PBEsol predicts that a (110) film of cadmium telluride (about 9 Å thick, with selenium in place of the outermost tellurium) has a calculated E<sub>g</sub>^dir of 1.155 eV.